{"compound": "entrance-channel complex of the gas-phase ScBr3 + SiH2Cl2 → ScBr2Cl + SiH2BrCl exchange reaction", "system": "S = 0", "method": "PBE0-D3(BJ)//ωB97X-D3(BJ)", "remark": "not checked against measurements", "enthalpy minus the summed enthalpies of the isolated reactants, all at 298 K [kJ/mol]": -69.1}
{"compound": "reactant complex of the gas-phase protolysis Rh(Me-amd)(CO)2 + HCl → RhCl(CO)2 + HMe-amd", "system": "singlet; HMe-amd: N,N'-dimethylacetamidine, Me-amd: N,N'-dimethylacetamidinate", "method": "PW6B95-D3(BJ)//ωB97X-D3(BJ)", "remark": "not checked against measurements", "enthalpy minus the summed enthalpies of the isolated reactants, all at 298 K [kJ/mol]": -28.0}
{"compound": "intermediate formed when SiBr4 undergoes gas-phase ligand exchange with AlH(CH3)2 to yield SiHBr3 and Al(CH3)2Br", "system": "spin singlet, original and newly formed bonds coexisting", "method": "PW6B95-D3(BJ)//ωB97X-D3(BJ)", "remark": "not checked against measurements", "enthalpy minus the summed enthalpies of the isolated reactants, all at 298 K [kJ/mol]": -22.7}
{"compound": "product complex of the gas-phase reaction Si(OCH3)3(CH2CH2CH3) + Si(OH)(NH2)3 → Si(NH2)3(OSi(OCH3)2(CH2CH2CH3)) + CH3OH", "system": "singlet; second reactant: a molecular model of a silanol on nitride; surface modeled: silicon nitride", "method": "r2SCAN-D4//ωB97X-D3(BJ)", "remark": "not checked against measurements", "enthalpy minus the summed enthalpies of the isolated reactants, all at 298 K [kJ/mol]": -63.5}
{"compound": "reactant complex of the gas-phase reaction CoCp(CO) + SiH(OSiH3)3 → CoH(Si(OSiH3)3)Cp(CO)", "system": "triplet; second reactant: a molecular model of a hydride; surface modeled: silica", "method": "ωB97M-V//ωB97X-D3(BJ)", "remark": "not checked against measurements", "enthalpy minus the summed enthalpies of the isolated reactants, all at 298 K [kJ/mol]": -43.7}
{"compound": "the product complex of the gas-phase ligand exchange GeCl4 + AlI3 → GeCl3I + AlClI2", "system": "singlet", "method": "r2SCAN-D4//ωB97X-D3(BJ)", "remark": "not checked against measurements", "enthalpy minus the summed enthalpies of the isolated reactants, all at 298 K [kJ/mol]": -46.4}
{"compound": "intermediate in the addition reaction MoO2I2 + BH3 → MoH(O)(BH2O)I2 in the gas phase", "system": "spin singlet, original and newly formed bonds coexisting", "method": "r2SCAN-D4//ωB97X-D3(BJ)", "remark": "not checked against measurements", "enthalpy minus the summed enthalpies of the isolated reactants, all at 298 K [kJ/mol]": -95.4}
{"compound": "entrance-channel complex of the gas-phase MoF6 + Si(NH2)(OSiH3)3 → Mo(NH2)F5 + SiF(OSiH3)3 reaction", "system": "singlet; second reactant: a molecular model of an amino group on oxide; surface modeled: silicon oxynitride", "method": "r2SCAN-D4//ωB97X-D3(BJ)", "remark": "not checked against measurements", "enthalpy minus the summed enthalpies of the isolated reactants, all at 298 K [kJ/mol]": -45.1}
{"compound": "reactant complex (RC) for TaCl5 + CH3CH(CH3)OH → Ta(CH3CH(CH3)O)Cl4 + HCl (protolysis, gas phase)", "system": "S = 0", "method": "ωB97M-V//ωB97X-D3(BJ)", "remark": "not checked against measurements", "enthalpy minus the summed enthalpies of the isolated reactants, all at 298 K [kJ/mol]": -100.4}
{"compound": "the product complex of the gas-phase ligand exchange Cu(acac)2 + SiH2Cl2 → CuH(acac) + SiHCl2OC(CH3)(CHC(CH3)(O))", "system": "doublet; acac: acetylacetonate", "method": "r2SCAN-D4//ωB97X-D3(BJ)", "remark": "not checked against measurements", "enthalpy minus the summed enthalpies of the isolated reactants, all at 298 K [kJ/mol]": -2.2}
{"compound": "pre-reaction complex for the gas-phase reaction MoOF4 + B(OH)(OSiH3)2 → MoO(OB(OSiH3)2)F3 + HF", "system": "singlet; second reactant: a molecular model of boron's hydroxyl; surface modeled: silica", "method": "r2SCAN-D4//ωB97X-D3(BJ)", "remark": "not checked against measurements", "enthalpy minus the summed enthalpies of the isolated reactants, all at 298 K [kJ/mol]": -56.6}
{"compound": "post-reaction complex of the gas-phase protolysis Rh(CH2CHCH2)(CO)2 + HI → RhI(CO)2 + CH3CHCH2", "system": "S = 0", "method": "r2SCAN-D4//ωB97X-D3(BJ)", "remark": "not checked against measurements", "enthalpy minus the summed enthalpies of the isolated reactants, all at 298 K [kJ/mol]": -117.2}
{"compound": "reactant complex (RC) for PtCl2(CO)2 + HN(CH3)2 → Pt(N(CH3)2)Cl(CO)2 + HCl (protolysis, gas phase)", "system": "S = 0", "method": "r2SCAN-D4//ωB97X-D3(BJ)", "remark": "not checked against measurements", "enthalpy minus the summed enthalpies of the isolated reactants, all at 298 K [kJ/mol]": -31.9}
{"compound": "intermediate formed when BF3 undergoes gas-phase ligand exchange with BCl3 to yield BClF2 and BCl2F", "system": "spin singlet, original and newly formed bonds coexisting", "method": "ωB97M-V//ωB97X-D3(BJ)", "remark": "not checked against measurements", "enthalpy minus the summed enthalpies of the isolated reactants, all at 298 K [kJ/mol]": 56.0}
{"compound": "post-reaction complex for the gas-phase ligand metathesis RhCl(CO)2 + Zn(C2H5)2 → Rh(C2H5)(CO)2 + Zn(C2H5)Cl", "system": "S = 0", "method": "r2SCAN-D4//ωB97X-D3(BJ)", "remark": "not checked against measurements", "enthalpy minus the summed enthalpies of the isolated reactants, all at 298 K [kJ/mol]": -168.3}
{"compound": "reactant complex of the gas-phase abstraction Ru(CH2CHCHCH2)(PhEt) + CH3 → Ru(cyclo[C(CH2CH2)CHCHCHCHCH])(CH2CHCHCH2) + CH4", "system": "doublet; PhEt: ethylbenzene", "method": "r2SCAN-D4//ωB97X-D3(BJ)", "remark": "not checked against measurements", "enthalpy minus the summed enthalpies of the isolated reactants, all at 298 K [kJ/mol]": -0.4}